{"formula": "titanium disilicide (TiSi2)", "sg": "No. 70", "case": "point defect v_Ti, axes labelled so that c > b > a", "xc": "r2SCAN + dilute-defect thermodynamics with r2SCAN vibrations", "remark": "this method missed its lab check on diffusion in compounds", "log10 of the equilibrium defect concentration per lattice site at 400 °C in the stoichiometric crystal": -17.7, "log10 ceq (per lattice site) at 400 °C, Si-rich by 0.2 at.%": -5.7, "log10 ceq (per lattice site) at 400 °C, Ti-rich by 0.2 at.%": -26.8}